Simulation summary

Formula & Space group & Case & Functional & Remark & Result \\
\hline
Mo1 S2 Se2 Ta1 & P-6m2 & - & r²SCAN+D3(BJ) & - & lowest optical phonon at the zone centre (negative if imaginary) 22.81 cm⁻¹ \\
Mg2AgPt & Fm-3m & at 8 GPa & r2SCAN & - & lowest optical phonon at the zone centre (negative if imaginary) 111.3 cm⁻¹ \\
N2 Si1 Zn1 & P3m1 & +0.8% axial strain in the [1-100] direction & PET-OMAD-S (machine-learned potential) & - & lowest optical phonon at the zone centre (negative if imaginary) 166.7 cm⁻¹ \\
Ag1 Br1 I1 Na1 & R3m & - & PBEsol & - & lowest optical phonon at the zone centre (negative if imaginary) 43.60 cm⁻¹; mean electronic relative permittivity 4.609; long-wavelength refractive index (mean over directions) 2.147 \\
MnCuPtGa & F-43m & - & PET-OMat-S (machine-learned potential) & - & lowest optical phonon at the zone centre (negative if imaginary) 103.1 cm⁻¹ \\
Ge1 Hf1 N4 Si1 & Cm & - & PBEsol & - & lowest optical phonon at the zone centre (negative if imaginary) 45.32 cm⁻¹ \\
Co2 Ni3 Ru1 Si3 & Amm2 & - & SevenNet-l3i5 (machine-learned potential) & doubtful: it relaxed to a cell whose proportions differ from the given one's by over 8% & lowest optical phonon at the zone centre (negative if imaginary) 108.2 cm⁻¹ \\
Ga1 In2 S3 & Immm & - & PET-MAD-S 1.6 (machine-learned potential) & - & lowest optical phonon at the zone centre (negative if imaginary) -67.23 cm⁻¹ \\
Al1 As1 P1 Tl1 & R3m & - & PBE & - & lowest optical phonon at the zone centre (negative if imaginary) 53.40 cm⁻¹ \\
Br1 Cs2 I1 O6 & Cm & ε_biax = -2% in the (001) plane & PBEsol & - & lowest optical phonon at the zone centre (negative if imaginary) 52.70 cm⁻¹; mean electronic relative permittivity 3.440; long-wavelength refractive index (mean over directions) 1.855 \\
S2 Ti1 & P-3m1 & ε_biax = -1.5% in the (0001) plane & GFN1-xTB (tight binding) & doubtful: it relaxed to a cell whose proportions differ from the given one's by over 8% & lowest optical phonon at the zone centre (negative if imaginary) 230.8 cm⁻¹ \\
Nb1 O4 Y1 & I-4m2 & - & SevenNet-l3i5 (machine-learned potential) & - & lowest optical phonon at the zone centre (negative if imaginary) -173.1 cm⁻¹ \\
Hg1 Sb3 & Pm-3m & - & LDA & - & lowest optical phonon at the zone centre (negative if imaginary) -56.00 cm⁻¹ \\
Zn2InAl3O8 & Cm & - & MACE-MPA-0 (machine-learned potential) & - & lowest optical phonon at the zone centre (negative if imaginary) 69.36 cm⁻¹ \\
In2 La1 O6 Sc1 & P-6m2 & - & r2SCAN & - & lowest optical phonon at the zone centre (negative if imaginary) -261.7 cm⁻¹ \\
Li2 Nb1 O6 Ta1 & R-3 & - & SevenNet-l3i5 (machine-learned potential) & - & lowest optical phonon at the zone centre (negative if imaginary) -99.47 cm⁻¹ \\
O4 Si1 Sn1 & Cmmm & keeping the GeSiO4 lattice & SevenNet-l3i5+D3(BJ) (machine-learned potential) & - & lowest optical phonon at the zone centre (negative if imaginary) -135.8 cm⁻¹ \\
B1 Ir6 Sc1 Ta1 & F-43m & - & MACE-MPA-0 (machine-learned potential) & - & lowest optical phonon at the zone centre (negative if imaginary) 84.39 cm⁻¹ \\
Ge1 O4 Zr1 & P-42_1m & - & rigid-ion Morse (force field) & - & lowest optical phonon at the zone centre (negative if imaginary) 185.7 cm⁻¹ \\
Ag2 Na2 Se1 Te1 & P4mm & - & r²SCAN+D3(BJ) & - & lowest optical phonon at the zone centre (negative if imaginary) 52.27 cm⁻¹ \\
hexagonal BN & - & at a pressure of 4 GPa & rev-vdW-DF2 & - & lowest optical phonon at the zone centre (negative if imaginary) 54.11 cm⁻¹ \\
C40 CrSi2 & P6222 & - & LDA & - & lowest optical phonon at the zone centre (negative if imaginary) 208.8 cm⁻¹ \\
Ge1 Si11 & Cm & - & PET-MAD-S 1.6 (machine-learned potential) & - & lowest optical phonon at the zone centre (negative if imaginary) 100.6 cm⁻¹ \\
chalcopyrite CuInSe2 & I-42d & -1% uniaxial strain along [001] & PBE & - & lowest optical phonon at the zone centre (negative if imaginary) 56.30 cm⁻¹ \\
Hf1 O2 & P4_2/nmc & ε_biax = +2% in the (001) plane & r2SCAN & - & lowest optical phonon at the zone centre (negative if imaginary) -52.05 cm⁻¹ \\
S & P3_121 & - & PBE & doubtful: it relaxed to a cell whose proportions differ from the given one's by over 8% & lowest optical phonon at the zone centre (negative if imaginary) 70.68 cm⁻¹ \\
C2 Nb1 Si1 & P3m1 & - & SevenNet-0 (machine-learned potential) & - & lowest optical phonon at the zone centre (negative if imaginary) 59.16 cm⁻¹ \\
Cl2 Mg4 N1 P1 & I-4m2 & - & PET-OMAD-S (machine-learned potential) & - & lowest optical phonon at the zone centre (negative if imaginary) -158.3 cm⁻¹ \\
CuPt-ordered InGaAs2 & R3m & ε_biax = +3% in the (0001) plane & PET-OMat-S (machine-learned potential) & - & lowest optical phonon at the zone centre (negative if imaginary) 45.01 cm⁻¹ \\
Ca1 Cd1 F4 & P4/mmm & ε_biax = +0.8% in the (100) plane & PBE & doubtful & lowest optical phonon at the zone centre (negative if imaginary) 53.55 cm⁻¹ \\
TaRe & Cmmm & - & PBEsol & - & lowest optical phonon at the zone centre (negative if imaginary) 139.7 cm⁻¹ \\
orthorhombic Ca2Si & Pnma & -2% axial strain in the [010] direction & PBEsol & - & lowest optical phonon at the zone centre (negative if imaginary) 93.93 cm⁻¹ \\